DFT results

We ran revTPSS on GeSiO₄ [I-4] (-2.4% biaxial strain in the (110) plane) and found that its mean electron mass is 0.53 m_e.

When MgAl₂HfO₆ [Pmma] (Pmma order with 67% unlike pairs) is calculated with PBEsol, the mean electron mass is 0.80 m_e.

When PbTiBr6 [R3] is calculated with LDA (remark: doubtful), the mean electron mass is 4.33 m_e.

We ran rev-vdW-DF2 on orthorhombic silicon(IV) selenide (+0.75% biaxial strain in the (001) plane) and found that its mean electron mass is 0.60 m_e.

We ran PBEsol on KBiHf₂O₆ [P4/mmm] and found that its mean electron mass is 0.43 m_e.

We ran LDA on WMoSe2Te2 [P3m1] (at 1.5 GPa) and found that its mean electron mass is 0.43 m_e.

We ran PBEsol on 15R-carborundum (-1.2% biaxial strain in the (0001) plane) and found that its mean electron mass is 0.35 m_e. As measured, unstrained SiC (15R, R3m) has an electron mass of 1 m_e.

When Tl₃AsSe₂S [Cm] (+1.6% uniaxial strain along [001], other dimensions held) is calculated with LDA (remark: doubtful: the gap is so narrow that the bands may be inverted), the mean electron mass is 0.30 m_e.

We ran PBEsol on lithium orthotitanate [Cmcm] (+6.75% shear strain between [001] and [010]) (remark: doubtful) and found that its mean electron mass is 3.71 m_e.

We ran PBE on ScAlN₂ [R-3m] (+2% biaxial strain in the (0001) plane) and found that its mean electron mass is 0.36 m_e.

When YInGa2O6 [P-3m1] (+3% biaxial strain in the (0001) plane, other dimensions held) is calculated with PBEsol, the mean electron mass is 0.27 m_e.

We ran PBEsol on Ga₂AlN₃ [C2/c] (remark: doubtful) and found that its mean electron mass is 0.28 m_e.

We ran LDA on SnSiO₄ [P6₃mc] and found that its mean electron mass is 0.50 m_e.

We ran PBE on MgCdZn₂O₄ [R3m] (-1.5% biaxial strain in the (0001) plane) and found that its mean electron mass is 0.16 m_e.

When WMo₃Se₅Te₃ [P3m1] is calculated with AM05 (remark: doubtful), the mean electron mass is 0.70 m_e.

When WMoO₆ [Pmc2₁] is calculated with rev-vdW-DF2, the mean electron mass is 0.80 m_e.

We ran PBE+D3(BJ) on La₂S₂Se [P-3m1] and found that its mean electron mass is 0.78 m_e.

We ran LDA on ScInN₂ [P4/mmm] (-1% uniaxial strain along [110]) (remark: doubtful) and found that its mean electron mass is 0.30 m_e.

We ran rev-vdW-DF2 on Ca₂Bi₂Se₅ [P-3m1] (on the lattice of Pb2Bi2Se5) and found that its mean electron mass is 0.21 m_e.

When In₂GeSiO₇ [Cm] (+1.2% biaxial strain in the (010) plane) is calculated with PBE, the mean electron mass is 0.28 m_e.

When Al₄PAs₂Sb [Cm] is calculated with optB86b-vdW (remark: doubtful), the mean electron mass is 0.35 m_e.

We ran PBEsol on Li₅PS₄Cl₂ [Amm2] (+1% biaxial strain in the (001) plane) and found that its mean electron mass is 1.25 m_e.

We ran PBE on SnGeO₄ [Pmn2₁] (-1% biaxial strain in the (010) plane) and found that its mean electron mass is 0.19 m_e.

We ran PBE+D3 on orthorhombic silicon(IV) sulfide [Ibam] and found that its mean electron mass is 0.94 m_e.